| compound | functional | remark | log10 of the desorption rate constant in s⁻¹ at 200 °C | log10 of the desorption rate constant in s⁻¹ at 300 °C | log10 of the desorption rate constant in s⁻¹ at 400 °C |
|---|---|---|---|---|---|
| adsorbed SiFI3 on the silicon-terminated (210) surface of HfSi (indexed with b < c < a) | detailed balance with unit sticking on RPBE//rev-vdW-DF2 | the same calculation in rev-vdW-DF2 missed its lab check on binding energies; an adsorbate has partly split; some starts fell apart, so it may be short-lived | 2.9 | 5.2 | 6.7 |